DFT results

compound  space group  system  method  calculated band gap [eV]
TiNb4C4  No. 87  -  HSE06  0.00
Ag2HgSiSSe3  Cm  -  r2SCAN+D3(BJ)  0.44
LaCo12  No. 139  -  r2SCAN  0.00
Bi2Si3O9  No. 176  -  HSE06  5.04
PbHg2ZnTe4  No. 82  -  sX-LDA  0.81
C6HBr2N3O6  No. 5  external pressure of 1.5 GPa  r2SCAN+D3(BJ)  2.55
Zr6AlGa2N3  No. 12  -  HISS+SOC  0.00
TeAsI  No. 156  -  evGW0@r2SCAN  1.65